Simulation summary

According to r²SCAN, Nb5Ta4Co (P4/mmm, no. 123) (remark: doubtful: it includes the strain energy of another functional's geometry) has a heat of formation of 0.03 eV per atom. At the HSE06 level, MgZrNi2 (P42/mmc) (remark: doubtful: it includes the strain energy of another functional's geometry) shows a ΔE vs. Fm-3m order of 58.69 meV/atom. According to PBEsol, NaTlIn2ICl3 (Pm, no. 6) has an atomic volume of 29.5 Å³/atom. At the PBEsol level, BaSBr (C2/m, no. 12) shows a me* of 0.65 m₀. At the r²SCAN+SOC level, Ta4C3P (R-3m) shows an atomic volume of 12.3 Å³/atom. According to LDA, W3VS7Te (P3m1, no. 156) (spin polarization neglected) (remark: doubtful: it includes the strain energy of another functional's geometry) has an energy relative to the ferromagnetically initialized configuration of 25.55 meV per V atom. According to r²SCAN, NiGaF5 (Immm, no. 71) has an atomic volume of 12.3 Å³/atom. At the r²SCAN level, Sn3Si4C5 (P3m1) shows a DOS near EF (about ±0.4 eV) of 0.172 states/eV per atom. According to LDA, SrCoZnGa2 (P4/mmm, no. 123) has a calculated energy band gap of 0.00 eV. According to PBEsol+DMFT, Hf3Mn5Zn2 (Amm2, no. 38) has a largest local d moment surviving at long times in the paramagnet of 1.595 Bohr magnetons, a largest instantaneous d-shell moment m_inst of 2.522 Bohr magnetons and a m*/m_band of 2.362. At the PBEsol level, Ba2CuOsO6 (I4/m) (-4.5% biaxial strain in the (001) plane) shows a lattice strain perpendicular to the (001) planes of 8.389 %. According to SCAN, RuO4 (C2/c, no. 15) ((100) biaxial strain, ε = -2%) has a calculated direct gap Eg,dir of 2.576 eV. At the TASK level, PbSnS2 (Amm2, no. 38) ((001) biaxial strain, ε = -1%) shows a reciprocal of the direction-averaged inverse hole effective mass of 0.230 m₀. According to HSE06, Ni7Cu2 (P-31m, no. 162) (pressurized to 4 GPa) (remark: doubtful: the cells may be in different spin or electronic states, so their differences needn't come from the stated change) has an atomic volume of 11.0 Å³/atom. At the HSE06 level, ordered ScRh2Sn0.5Ge0.5 (P4/nmm, no. 129) shows a calculated energy band gap of 0.00 eV. According to r²SCAN, Cs3Na2Cl3IBr (I-4m2) has a me* of 0.43 m₀. At the PBEsol level, Fe3Pd5 (P4/mmm, no. 123) (-2.4% [100] uniaxial strain) shows a c-axis length of 15.08 Å, a density of 10.83 g/cm3, an average nearest-neighbour interatomic distance of 2.615 Å, a shortest bond length from Fe to its first coordination sphere of 2.610 Å, a maximum first-shell bond length around iron of 2.699 Å and an avg. transverse strain εT of 0.691 %. At the PET-OMat-S (machine-learned potential) level, MgCrIn4Se8 (R3m, no. 160) shows an elastic constant C44 of 14.55 GPa, a νH of 0.347, a longitudinal sound speed in the polycrystalline material of 3.693 km s⁻¹, a speed of sound (shear waves, polycrystal) of 1.787 km s⁻¹ and an elastic-constant Debye temperature TD of 200.7 K. According to r²SCAN+rVV10, Cu2MoBr6 (R-3, no. 148) has a heat of formation of -0.73 eV per atom. According to PBEsol, FeZnSn2O6 (R3, no. 146) has an atomic volume of 11.5 Å³/atom. According to PBEsol, Tl4S5Te (I4/m) has a heat of formation of -0.18 eV per atom. At the OFR2 level, CsMg2Cu2As3 (Pmmm) shows a DOS near EF (about ±0.2 eV) of 0.498 states/eV per atom. At the SevenNet-l3i5 (machine-learned potential) level, MnCoPtAl (F-43m, no. 216) shows a longitudinal sound speed in the polycrystalline material of 4.419 km s⁻¹, a speed of sound (shear waves, polycrystal) of 1.496 km s⁻¹ and an elastic-constant Debye temperature TD of 213.5 K. At the HSE03 level, AgIn4AlSe8 (P-42m) (remark: doubtful) shows a reciprocal of the direction-averaged inverse hole effective mass of 0.996 m₀. At the r²SCAN level, AuSbSe (C2/m, no. 12) (pressurized to 4 GPa) shows a calculated energy band gap of 0.00 eV. At the HSE12s level, Co6InSb (P4/mmm, no. 123) shows a DOS near EF (about ±0.2 eV) of 0.207 states/eV per atom, a spin polarization around the Fermi energy of 8.47 % and a largest local magnetic moment (spin contribution) of 1.833 Bohr magnetons. According to PBEsol, Rh2Pt7 (Fmmm, no. 69) has a DOS near EF (about ±0.2 eV) of 1.888 states/eV per atom. At the BEEF-vdW level, Pt5Zn3 (Pbam, no. 55) shows a heat of formation of -0.42 eV per atom. At the PBEsol+DMFT level, MoCr2Ge (Ama2, no. 40) shows a largest local d moment surviving at long times in the paramagnet of 0.260 Bohr magnetons, a largest instantaneous d-shell moment m_inst of 2.013 Bohr magnetons and a m*/m_band of 1.282. According to PBEsol, L12 AlCo3 ((001) biaxial strain, ε∥ = +3%, ε⊥ = 0) has a DOS near EF (about ±0.2 eV) of 1.642 states/eV per atom, an avg. Fermi velocity vF of 1.498 10⁵ m/s, a spin polarization around the Fermi energy of -85.26 %, a largest local magnetic moment (spin contribution) of 1.398 Bohr magnetons, a MCA energy (positive for easy-axis anisotropy) of 0.023 meV/atom and a magnetocrystalline anisotropy energy per unit volume (positive values favor an easy axis) of 0.312 MJ/m³. At the r²SCAN level, Ca3Mn2FeO9 (P3m1) (on the lattice of Sr3Mn2FeO9) shows a DOS near EF (about ±0.4 eV) of 0.310 states/eV per atom, a spin polarization around the Fermi energy of 33.89 % and a largest local magnetic moment (spin contribution) of 3.315 Bohr magnetons. At the PBEsol level, Mg2PdAl (P4/mmm) shows a lowest Γ-point phonon frequency excluding acoustic modes (imaginary reported as negative) of 106.5 cm⁻¹.